Computed values

We ran r2SCAN+U on Cr3Mn13O32 [C2/m, #12] and found that its enthalpy of formation is -1.77 eV atom⁻¹.
We ran r²SCAN on Au2Ca5Cu [Pbam, #55] and found that its enthalpy of formation is -0.45 eV atom⁻¹.
When Au4Ga3InSr2 [P-4m2, #115] is calculated with r²SCAN, the enthalpy of formation is -0.64 eV atom⁻¹.
When CoO6WZn2 [R3, #146] is calculated with r2SCAN+U, the enthalpy of formation is -1.80 eV atom⁻¹.
When Cl8MnPuTl2 [P-1, #2] is calculated with r2SCAN+U, the enthalpy of formation is -1.65 eV atom⁻¹.
When Br8Ce3K [C2/m, #12] is calculated with r2SCAN+U, the enthalpy of formation is -2.08 eV atom⁻¹.
When La2Mg4RuCu [Amm2] is calculated with r²SCAN, the enthalpy of formation is -0.19 eV atom⁻¹.
We ran r2SCAN+U on LaCrSeO6 [P-31c] and found that its enthalpy of formation is -2.17 eV atom⁻¹.